The (11-20) surface of RaCa2As2 (P-3m1) (12.2 Å film) was studied in r²SCAN, where its electron affinity χ equals 2.41 eV.
the Pb2OF2(100) surface (P42/nmc, #137) (8.2 Å thick) was studied in GGA-PBEsol, where its electron affinity χ equals 2.94 eV.
the RbHgSbSe3(001) surface (P21/c, #14) (4.2 Å thick) was studied in GGA-PBEsol, where its electron affinity χ equals 3.63 eV.
The (010) surface of Pb3SnSe2Te2 (Cm) (6.6 Å film) was studied in HSE, where its electron affinity χ equals 3.81 eV.
The (100) surface of AgPbSeF (P4/nmm) (8.2 Å film) was studied in r²SCAN, where its electron affinity χ equals 3.29 eV.
the CdInSbS(11-20) surface (R3m, #160) (4.4 Å thick) was studied in PBEsol+D3(BJ), where its electron affinity χ equals 3.16 eV.
Within r2SCAN+D3(BJ), the CsK2AsO4(100) surface (I-42m, #121) (6.4 Å thick) is found to have an electron affinity χ of 0.59 eV.
A slab cut parallel to the (11-20) plane of CuCoS2 (approximately 12 Å thick, indexed in the unit cell of the ordered structure) was studied in r²SCAN, where its electron affinity χ equals 5.19 eV.
the pseudobrookite-type Sc2TiO5(001) surface (20.0 Å thick) was studied in GGA-PBEsol, where its electron affinity χ equals 4.19 eV.
the YLuO3(11-20) surface (R3c, #161) (11.4 Å thick) was studied in WC, where its electron affinity χ equals 2.05 eV.
the CsPdBr3(110) surface (C2/c, #15) (19.0 Å thick) was studied in DFT-LDA, where its electron affinity χ equals 4.36 eV.
the NaH3ZnO3(100) surface (P42bc, #106) (10.7 Å thick) was studied in GGA-PBEsol, where its electron affinity χ equals 2.84 eV.
A 2D sheet of Th2S2SeH2 was studied in r²SCAN, where its electron affinity χ equals 4.37 eV.
Within HSE, the Li3SbNi2O6(010) surface (C2/m, #12) (8.9 Å thick) is found to have an electron affinity χ of 2.33 eV.
Within MS-PBEl, a 2D sheet of platinum(IV) selenide (R-3m, #166) (2 ML) is found to have an electron affinity χ of 4.24 eV.
the CaZnSbH(11-20) surface (R-3m, #166) (4.3 Å thick) was studied in HISS+SOC, where its electron affinity χ equals 2.74 eV.
Within r²SCAN, a sheet of HfTeSe4 (C2/m) (1 layer) is found to have an electron affinity χ of 4.56 eV.
The (11-20) surface of Ga3AlP3Sb (R3m) (9.9 Å film) was studied in r²SCAN, where its electron affinity χ equals 4.26 eV.
the Zn2ZrF8(110) surface (C2/m, #12) (11.2 Å thick) was studied in DFT-LDA, where its electron affinity χ equals 4.56 eV.
Within r²SCAN, the BiIn3Se6(010) surface (P21/m, #11) (8.3 Å thick) is found to have an electron affinity χ of 4.15 eV.
Within GGA-PBEsol, the KMnSbI6(11-20) surface (P312, #149) (11.3 Å thick) is found to have an electron affinity χ of 4.12 eV.
the KIrS2(11-20) surface (R3m, #160) (12.9 Å thick) was studied in HSE, where its electron affinity χ equals 2.57 eV.
Within r2SCAN+SOC, the Sr2GaSbP(010) surface (P21/m, #11) (4.4 Å thick) is found to have an electron affinity χ of 3.35 eV.
the Sr4O3F2(010) surface (C2/m, #12) (7.2 Å thick) was studied in GGA-PBEsol, where its electron affinity χ equals 1.45 eV.
The (100) surface of CdC4N2H4Cl2 (C2/m) (5.8 Å film) was studied in DFT-LDA, where its electron affinity χ equals 4.24 eV.
Te substituting for I (site 2 of 2) in a sheet of Bi2SSeI2 (1 in 12) was studied in r²SCAN (remark: doubtful), where its electron affinity χ equals 6.06 eV.
A sheet of HfPtS3Se (Pm) (2 layers) was studied in rVV10 (remark: doubtful), where its electron affinity χ equals 5.65 eV.
A (100) film of KMnF3 (about 9 Å thick, with Br for the outermost F) was studied in DFT-LDA, where its electron affinity χ equals 4.12 eV.
the Sn2GeSi(001) surface (P21/m, #11) (H-terminated 7.0 Å slab) was studied in PBEsol+D3(BJ), where its electron affinity χ equals 3.79 eV.
the RbFeO6I(11-20) surface (P312, #149) (7.5 Å thick) was studied in r2SCAN+rVV10, where its electron affinity χ equals 6.15 eV.
The (001) surface of CaCrO3 (Pnma) (5.2 Å film) was studied in r²SCAN (remark: not the ground state), where its electron affinity χ equals 4.63 eV.
the KTlS(100) surface (P21/m, #11) (16.7 Å thick) was studied in r²SCAN, where its electron affinity χ equals 1.60 eV.